Q: What does rev-vdW-DF2 give for adsorbed C₆H₆ on the Si-terminated (112) surface of tetragonal WSi₂ (slab cell with a surface area of 1.66 nm²)?
A: The work function of the adsorbate-covered surface at 0.6 per nm² is 4.34 eV, the q_Bader per adsorbate (average, 0.6 nm⁻²) is -1.00 e, the work function of the adsorbate-covered surface at 1.2 per nm² is 4.21 eV, the q_Bader per adsorbate (average, 1.2 nm⁻²) is -1.02 e, the work function of the adsorbate-covered surface at 1.8 per nm² is 4.19 eV and the q_Bader per adsorbate (average, 1.8 nm⁻²) is -1.02 e.

Task: estimate the HSE06 on r2SCAN geometries result for an O atom (bonded to 1 In, 1 Ga and 1 Zn; to 1 In, 1 Ga and 2 Zn without the defect; 2.83 Å from the defect) at an O vacancy (charge +2; the missing O was bonded to 3 In and 1 Zn; nearest metals In at 2.2 Å, In at 2.4 Å, Zn at 2.5 Å, In at 2.5 Å and Zn at 3.1 Å) in amorphous InGaZnO4 (remark: such values missed their lab check; a learned potential made the glass).
Answer: C_Q(¹⁷O) 4.88 MHz